Calculated properties

Task: estimate the DFT (r2SCAN) result for Ti at the fcc Rh Σ9 (114)[1-10] symmetric tilt GB (most stable site, solute coverage of 1 atom per 1.23 nm²).
Answer: distance between the titanium solute and its closest rhodium neighbor 2.61 Å, Bader charge on the Ti solute atom 1.57 e and Voronoi atomic volume of segregated Ti 15.0 Å3